Computed values

Crystal; Case; Functional; Remark; Result
substitutional Si on the Ti site in amorphous Ti42C17N41; averaged over the different sites; RPBE on r2SCAN geometries; "not checked against measurements; a learned potential made the glass"; substitution energy with bulk Si and bulk Ti as reference states 2.25 eV
Pt ad-cluster of 4 atoms on Ru(0001); lowest-energy structure found, unreacted with the surface; RPBE; "the same calculation in r2SCAN+rVV10 missed its lab check; a larger cell may hold a lower, longer shape"; "energy gain per atom on clustering of isolated adatoms (positive if clustering is favourable) 0.17 eV; E_(N−1) + E1 − EN (adsorbed clusters and isolated adatom) 0.08 eV; formation energy per metal atom (reference: bulk metal) 0.02 eV; average energy per atom needed to remove all atoms of the cluster from the surface to vacuum as free atoms 4.81 eV; energy to split into supported clusters of 2 and 2 atoms 0.39 eV"